Simulation summary

Crystal & Symmetry & System & Theory & Remark & Result \\
\hline
monoclinic hafnium oxide & - & interstitial Ta atom, charge -2, spin 1/2, about C1 symmetry, nucleus: O with 4 Hf at 2.15 to 2.27 Å and 1 Ta at 2.22 Å, 2.22 Å from the atom with the most spin & HSE & this charge is never the stable one & ¹⁷O principal hyperfine coupling constant (smallest in magnitude) -3.49 MHz; principal component of A(¹⁷O) with the second-largest magnitude -4.55 MHz; ¹⁷O HFC principal value A$_{ii}$ (greatest in magnitude) -10.6 MHz; core-polarization contribution to the ¹⁷O isotropic hyperfine coupling constant 0.82 MHz \\
amorphous InGaZnO$_4$ & - & O atom (bonded to 2 In, 1 Ga and 1 Zn; 2.94 Å from the defect) at an O vacancy holding one H (charge +1; as H on metal; the missing O was bonded to 3 In and 1 Zn; nearest metals Zn at 2.1 Å, In at 2.1 Å, In at 2.6 Å, In at 2.8 Å and Ga at 3.0 Å) & r²SCAN & not checked against measurements; a learned potential made the glass; the structure isn't a minimum in HSE06; without the cell's charged background, about 0.2 eV higher per unit of positive charge; with the core hole its sign may differ & initial-state O 1s core-level binding energy shift relative to the O average in the defect-free film 0.47 eV; initial-state contribution to the O 1s binding energy shift, referenced to the same atom with no defect present 0.00 eV \\
amorphous In-Ga-Zn-O (In:Ga:Zn = 4:1:1) & - & O atom (bonded to 2 In, 1 Ga and 1 Zn at 1.90 to 2.27 Å), defect-free, quenched sample 1 & r²SCAN & such values missed their lab check; a learned potential made the glass; the sign means little, as η is near 1 & electric quadrupole coupling constant C_Q of the O-17 nucleus -2.56 MHz; quadrupolar asymmetry 0.94 \\
4H-SiC & P63mc & S on C's site, in its lowest form at each charge & r²SCAN & not checked against measurements & P$_{min}$ (q = 0), lowest principal value of the elastic dipole tensor P$_{ij}$ (P > 0 for expansion) 13.8 eV; intermediate eigenvalue of the elastic dipole tensor in charge state 0 (positive for lattice expansion) 14.7 eV; elastic dipole tensor, max. principal value (q = 0, > 0 for expansion) 19.2 eV \\